| formula | symmetry | system | method | remark | result |
|---|---|---|---|---|---|
| HfCu4Zn4 | I4/mmm | (100) surface, 4.2 Å film | vdW-DF2 | - | work function 4.80 eV |
| Hf3ZrTi2S4Se8 | P1, triclinic | - | r2SCAN+D3(BJ) | doubtful: the cell may not be fully relaxed | mean distance to the nearest neighbour 2.543 Å |
| Ag5F4Br | I4/m | (100) surface, 11.7 Å film | WC | - | electron affinity 5.17 eV |
| GeBiTe3 | P-1, triclinic | neutral fluorine interstitial (F_i), calculated in a cell of 30 atoms | r2SCAN+rVV10 | - | density of states within about 0.4 eV of the Fermi level 0.346 states/eV per atom |